{"formula": "Si2N• dangling-bond center near the nitrided SiO2/Si(110) interface", "case": "0.3 Å into the amorphous SiO2 from interface 2, total charge 0, reaction: N-H → bare N + H on a nearby anion", "xc": "HISS + transition-state theory with a kT/h prefactor", "remark": "one path at one site in one model; not checked against measurements", "log10(k_forward [s⁻¹]), ZPE included, at 125 °C": -17.4, "log10(k_forward [s⁻¹]), ZPE included, at 400 °C": -4.8}
{"formula": "O vacancy near the interface of monoclinic-phase ZrO2(001) on an amorphous SiO2 layer", "case": "0.2 Å into the monoclinic ZrO2 from interface 1, total charge 0, reaction: the O vacancy + H2 → 2 H on its cations", "xc": "RPBE + transition-state theory with a kT/h prefactor", "remark": "one path at one site in one model; not checked against measurements", "log10(k_forward [s⁻¹]), ZPE included, at 125 °C": 0.5, "log10(k_forward [s⁻¹]), ZPE included, at 400 °C": 5.8, "base-10 logarithm of the reverse rate constant (s⁻¹) including zero-point energy at 125 °C": -3.8, "base-10 logarithm of the reverse rate constant (s⁻¹) including zero-point energy at 400 °C": 3.2}
{"formula": "O vacancy near the o-Hf0.5Zr0.5O2(100)/a-Al2O3 interface", "case": "1.3 Å into the amorphous Al2O3 from interface 1, total charge +1, reaction: H in the O vacancy → the vacancy + H on a nearby anion", "xc": "HSE06 + transition-state theory with a kT/h prefactor", "remark": "one path at one site in one model; not checked against measurements", "log10(k_forward [s⁻¹]), ZPE included, at 125 °C": -15.4, "log10(k_forward [s⁻¹]), ZPE included, at 400 °C": -3.6}
{"formula": "regular (non-defect) O atom near the Si4O5N2-on-Si(001) interface", "case": "0.2 Å into the Si from interface 1, total charge +1, reaction: H in a bond of the channel → H on the interface's O", "xc": "r²SCAN + transition-state theory with a kT/h prefactor", "remark": "one path at one site in one model; an end point may not be fully relaxed; more than one step, with one saddle converged; the reactants have a lower arrangement; not checked against measurements", "log10(k_forward [s⁻¹]), ZPE included, at 125 °C": 3.2, "log10(k_forward [s⁻¹]), ZPE included, at 400 °C": 7.4}
{"formula": "a Si dangling bond (backed by two Si and one Ge) near the interface of HfO2/SiO2 on Si0.75Ge0.25(001) strained to Si", "case": "0.4 Å into the Si0.75Ge0.25 from interface 1, the upper (001) face of Si0.75Ge0.25 against SiO2, total charge 0, reaction: Si• + NH3 → Si-NH2 + H", "xc": "r²SCAN+rVV10 + transition-state theory with a kT/h prefactor", "remark": "one path at one site in one model; the bonds that change differ from those named; the released atom ends up bonded, not free; not checked against measurements", "log10(k_forward [s⁻¹]), ZPE included, at 125 °C": -1.6, "log10(k_forward [s⁻¹]), ZPE included, at 400 °C": 4.6}
{"formula": "a Ge dangling bond (backed by two Si and one Ge) near the interface of SiO2 on relaxed Si0.25Ge0.75(001)", "case": "0.9 Å into the Si0.25Ge0.75 from interface 1, total charge 0, reaction: Ge• + H2O → Ge-OH + H", "xc": "RPBE + transition-state theory with a kT/h prefactor", "remark": "one path at one site in one model; the released atom ends up bonded, not free; not checked against measurements", "log10(k_forward [s⁻¹]), ZPE included, at 125 °C": 3.9, "log10(k_forward [s⁻¹]), ZPE included, at 400 °C": 7.8}
{"formula": "V_N defect in the interface region of Al2O3 on GaN(0001)", "case": "3.5 Å into the GaN from interface 2, the N face, (000-1), of GaN against Al2O3, total charge +2, reaction: H in the N vacancy → the vacancy + H on a nearby anion", "xc": "r²SCAN + transition-state theory with a kT/h prefactor", "remark": "one path at one site in one model; not checked against measurements", "log10(k_forward [s⁻¹]), ZPE included, at 125 °C": -17.1, "log10(k_forward [s⁻¹]), ZPE included, at 400 °C": -4.6, "base-10 logarithm of the reverse rate constant (s⁻¹) including zero-point energy at 125 °C": -1.4, "base-10 logarithm of the reverse rate constant (s⁻¹) including zero-point energy at 400 °C": 4.7}
{"formula": "a regular Al-O bond near the interface of Al2O3 on 4H-SiC(0001)", "case": "1.3 Å into the amorphous Al2O3 from interface 1, the Si face, (0001), of 4H-SiC against Al2O3, total charge 0, reaction: Al-O + H2 → Al-H + H-O", "xc": "HSE06 + transition-state theory with a kT/h prefactor", "remark": "one path at one site in one model; the bonds that change differ from those named; not checked against measurements", "log10(k_forward [s⁻¹]), ZPE included, at 125 °C": -1.5, "log10(k_forward [s⁻¹]), ZPE included, at 400 °C": 4.6, "base-10 logarithm of the reverse rate constant (s⁻¹) including zero-point energy at 125 °C": 9.5, "base-10 logarithm of the reverse rate constant (s⁻¹) including zero-point energy at 400 °C": 11.1}